Calculated properties

1. MgZn3Si2O8 in Cm: rigid-ion Morse (force field) (remark: doubtful: the cell and its end members may not have kept one structure) energy of mixing from Mg2SiO4 and Zn2SiO4 in the Cmc21 structure 5.644 meV/atom